We ran optB88-vdW//rev-vdW-DF2 on the reaction MoOCl* → MoO* + Cl* on Mo(111) (remark: the same calculation in rev-vdW-DF2 missed its lab check) and found that its activation barrier relative to the adsorbed reactant is 0.34 eV.